{"formula": "(100) YCoSb2 surface", "sg": "P4/nmm", "case": "8.5 Å film", "xc": "HSEsol", "remark": "doubtful: it includes the strain energy of another functional's geometry", "surface energy γ [J m⁻²]": 1.06}